{"compound": "Al₆Ni₃PtCo₂", "system": "(100)-oriented film, ~12 Å slab cut parallel to {102} of the tetragonal parent structure, with Ru occupying the outermost Co sites", "method": "HSE12", "density of states within about 0.2 eV of the Fermi level [states/eV per atom]": 0.218, "spin polarisation near the Fermi level [%]": 17.10, "largest spin moment on one atom [μB]": 1.472}
{"compound": "rhombohedral CuGeAsS", "space_group": "#160", "system": "(112̄0) surface plane, t_film = 5.7 Å", "method": "HSE12s", "remark": "doubtful: it includes the strain energy of another functional's geometry", "surface energy [J/m2]": 0.66}
{"compound": "tetragonal AlW₆Ta", "space_group": "#123", "system": "neutral Al vacancy defect, 32-atom host supercell", "method": "HSE12s", "density of states within about 0.4 eV of the Fermi level [states/eV per atom]": 0.561}
{"compound": "Mo2VO6", "space_group": "P42/mnm", "method": "r2SCAN", "volume [Å³/atom]": 10.6}
{"compound": "wurtzite-stannite SnZnCu₂S₄", "method": "HISS", "calculated gap between filled and empty levels [eV]": 1.722}
{"compound": "InGa2AlAs4", "space_group": "I-4", "method": "HSE06", "calculated widest gap near the Fermi level [eV]": 1.430, "calculated gap between filled and empty levels [eV]": 1.430}
{"compound": "triclinic SnBa₄Ge₃O₁₂", "space_group": "#1", "method": "SevenNet-0+D3(BJ) (machine-learned potential)", "volume [Å³/atom]": 17.6}
{"compound": "monoclinic Cu₄Si₂SeS₅", "space_group": "#8", "method": "MS2", "remark": "doubtful: it includes the strain energy of another functional's geometry", "formation energy [eV/atom]": -0.37}